Computed values

FNO on the hydroxylated (0001) face of alpha-phase Al2O3 bearing 15.3 bridging OH nm⁻², coverage 0.73 per nm², intact | HSE06-D3//r²SCAN+rVV10 (remark: not checked against measurements) | adsorption energy (negative if bound) -0.43 eV
H2S on hydroxylated bixbyite In2O3(111) with 3.4 bridging OH per nm², coverage 0.56 per nm², intact | RPA@PBEsol//r²SCAN+rVV10 (remark: not checked against measurements; at best metastable, as a reacted form is lower in r2SCAN+rVV10) | adsorption energy (negative if bound) -0.40 eV
CF2 adsorbed on θ-TaN(0001), with a full layer of NH in the places of the next N, coverage 1.12 per nm², intact | rev-vdW-DF2 (remark: not checked against measurements; an idealized termination; at best metastable, as a reacted form is lower in r2SCAN+rVV10; a bond of the surface opens) | adsorption energy (negative if bound) -1.72 eV
atomic H adsorbed on amorphous SiO2 with 2.1 OSiMe3 and 2.1 OH per nm², coverage 0.69 per nm² | RPBE-D3//r²SCAN+rVV10 (remark: not checked against measurements; one small patch, and a learned potential made the glass; the surface is metastable, as it has a lower form; at best metastable, as a reacted form is lower in r2SCAN+rVV10) | adsorption energy (negative if bound) -0.05 eV | adsorption energy (against half a free H2 molecule) 2.23 eV
CH3CH2I adsorbed on Mo(110) precovered with 2.7 CH2CHCH2 per nm², 1.12 nm² cell | r²SCAN+rVV10//rev-vdW-DF2 (remark: the same calculation in rev-vdW-DF2 missed its lab check on clean surfaces) | adsorption energy (negative if bound) -1.20 eV | change in adsorption energy from the clean surface (positive if weaker) 0.36 eV
EtSH adsorbed on Si(100)-(2×1), with one Cl on each dimer atom, coverage 0.85 per nm², intact | ωB97M-V//r²SCAN+rVV10 (remark: not checked against measurements) | adsorption energy (negative if bound) -0.28 eV
Rh(111) with adsorbed BH2OC(CH3)(CHC(CH3)(O)) | optB88-vdW//rev-vdW-DF2 (remark: the same calculation in rev-vdW-DF2 missed its lab check; some starts fell apart, so it may be short-lived) | adsorption energy (negative if bound) -1.62 eV | formation energy (against BH3(g), H2O(g), CH4(g) and H2(g)) 1.85 eV
benzotriazole adsorbed on bare NiAl(110), coverage 1.08 per nm², intact | rev-vdW-DF2 (remark: the same calculation in r2SCAN+rVV10 missed its lab check) | adsorption energy (negative if bound) -1.03 eV
MgCp2 adsorbed on amorphous HfO2 with 6.7 OH per nm², coverage 0.84 per nm², intact | RPBE-D3//r²SCAN+rVV10 (remark: not checked against measurements; partly dissociated, with a bond stretched by over 18%; one small patch, and a learned potential made the glass) | adsorption energy (negative if bound) -1.54 eV
acetone adsorbed on a free monolayer of MoS2, coverage 0.72 per nm², intact | ωB97M-V//r²SCAN+rVV10 (remark: not checked against measurements) | adsorption energy (negative if bound) -0.41 eV
EtOH adsorbed on Si0.5Ge0.5(100), with OH on each dimer's Si and H on its Ge, on alternate sides of the row, coverage 0.82 per nm², intact | HSE06-D3//r²SCAN+rVV10 (remark: not checked against measurements; one random arrangement of the alloy) | adsorption energy (negative if bound) -0.73 eV
HCHO adsorbed on Al/Ir-terminated IrAl(110) | RPBE//rev-vdW-DF2 (remark: the same calculation in rev-vdW-DF2 missed its lab check) | adsorption energy (negative if bound) -0.58 eV | formation energy (against CH4(g), H2O(g) and H2(g)) 1.78 eV
CH3CCH adsorbed on Si-terminated C49-TiSi2(021) (axes a < c < b) | r²SCAN+rVV10//rev-vdW-DF2 (remark: the same calculation in rev-vdW-DF2 missed its lab check) | adsorption energy (negative if bound) -2.43 eV | formation energy (against CH4(g) and H2(g)) 2.88 eV
H atom adsorbed on the clean Al(111) surface, coverage 0.91 per nm² | r²SCAN+rVV10 (remark: this method missed its lab check) | adsorption energy (negative if bound) -2.15 eV | adsorption energy (against half a free H2 molecule) 0.19 eV
SiH4 on a fluorinated bixbyite Y2O3(111) slab with 3.1 F in bridging sites per nm², coverage 0.52 per nm², intact | r²SCAN+rVV10 (remark: not checked against measurements) | adsorption energy (negative if bound) -0.67 eV
TiI4 adsorbed on the clean anatase TiO2(101) surface, coverage 0.86 per nm², intact | ωB97M-V//r²SCAN+rVV10 (remark: not checked against measurements) | adsorption energy (negative if bound) -1.96 eV
WF6 on an a-Si3N4 slab with 4.3 NH2 and 4.3 NH per nm², coverage 0.86 per nm², intact | HSE06-D3//r²SCAN+rVV10 (remark: not checked against measurements; partly dissociated, with a bond stretched by over 18%; one small patch, and a learned potential made the glass; the surface is metastable, as it has a lower form) | adsorption energy (negative if bound) -1.27 eV
CH4 adsorbate on the clean (100) surface of copper, coverage 0.99 per nm², intact | rev-vdW-DF2 (remark: the same calculation in r2SCAN+rVV10 missed its lab check) | adsorption energy (negative if bound) -0.12 eV
MeSH adsorbed on Ru(0001), with a full layer of H in fcc hollows, coverage 0.99 per nm², intact | rev-vdW-DF2 (remark: not checked against measurements) | adsorption energy (negative if bound) -0.35 eV
HNMe2 adsorbed on GaN(0001), with OH on three in four of the top Ga atoms and H2O on the rest, coverage 0.95 per nm², intact | r²SCAN+rVV10 (remark: not checked against measurements; the slab has an unscreened polarization field; the surface is metastable, as it has a lower form; at best metastable, as a reacted form is lower in r2SCAN+rVV10) | adsorption energy (negative if bound) -0.73 eV
InCl3 adsorbed on bare wurtzite ZnO(10-10), coverage 0.75 per nm², intact | HSE06-D3//r²SCAN+rVV10 (remark: not checked against measurements; counts from the monomer, though the vapour can be largely dimers) | adsorption energy (negative if bound) -3.60 eV
XeF2 on an a-InGaZnO4 surface with an OH density of 6.9 nm⁻², coverage 0.86 per nm², intact | r²SCAN+rVV10 (remark: not checked against measurements; one small patch, and a learned potential made the glass; the surface is metastable, as it has a lower form; at best metastable, as a reacted form is lower in r2SCAN+rVV10) | adsorption energy (negative if bound) -0.74 eV
CH2CCHCCH on Ni/Si-terminated NiSi(111) | rev-vdW-DF2 (remark: this method missed its lab check) | adsorption energy (negative if bound) -4.38 eV | formation energy (against CH4(g) and H2(g)) 4.99 eV
Al(C2H5)3 adsorbed on the Al-terminated RuAl(100) surface precovered with 14.9 Al atoms/nm², 1.07 nm² cell | RPBE//rev-vdW-DF2 (remark: the same calculation in rev-vdW-DF2 missed its lab check on clean surfaces; an adsorbed state may be short-lived; the layer is metastable) | adsorption energy (negative if bound) -0.11 eV | change in adsorption energy from the clean surface (positive if weaker) 0.19 eV